Computed values

trigonal Au1 Cu1 In1 Sn1 [P3m1, No. 156] by r2SCAN meta-GGA (remark: without LO-TO splitting) → top optical phonon 202 cm⁻¹